PET-OMat-S (machine-learned potential) predicts that Zr2Co2Sn (P4/mbm) has an atomic volume of 17 A^3/atom.

SevenNet-l3i5+D3(BJ) (machine-learned potential) gives a free-standing 2D crystal of S4Se2Sn3 (C2/m) (layer number N = 1) a cleavage energy Ecl of 0.3 J/m^2.

DFT (PBEsol) predicts that a neutral Cu vacancy in Cu2Pd (I4/mmm) (27-atom simulation cell, Pd-rich chemical potentials) has a defect formation energy of 1.1 eV.

HSE06 hybrid DFT predicts that the (11-20) surface of CGe2Si7 (R3m) (thickness t = 5.6 Å) (remark: doubtful: it includes the strain energy of another functional's geometry) has a γ_surf of 1.1 J/m^2.

PET-OMat-S (machine-learned potential) gives Ni substituting for Li in Li2CuAsS4 (I-42m) (1 in 8) a substitutional energy of 1.9 eV.

r2SCAN meta-GGA predicts that Cd4Pb3S5Se2 (P1) has a calculated max. energy gap near EF of 1.030 eV and a calculated energy gap between occupied and unoccupied states of 1.030 eV.

HSE06+SOC gives F substituting for O in CsK4CuO2Se (P4/mmm) (1 in 8) a calculated max. energy gap near EF of 1.764 eV, a net spin magnetic moment per cell of 0.998 μ_B, a largest on-site spin moment of 0.118 μ_B and a magnitude of the largest atomic orbital magnetic moment of 0.000 μ_B.

PET-OMat-S (machine-learned potential) gives Pd-site Li (site 3 of 3) in vysotskite (palladium sulfide) (P42/m) (on 1 of 16 sublattice sites) a substitutional energy of -0.7 eV.